r2SCAN+rVV10 run on α-cristobalite SiO2(101) with 4.9 single silanols per nm², band of the Si-O stretch of OH bonded to Si (mixed with the motion of the slab's own bonds; one mode per cell) at the reacting site before the step O-HfCl3* + H2 → O-HfHCl2* + HCl (earlier: HfCl4 binds at O-H and loses Cl as HCl), 1.6 nm² cell (remark: not checked against measurements) finished: IR intensity per cell from the dynamic dipole normal to the surface = 23 km/mol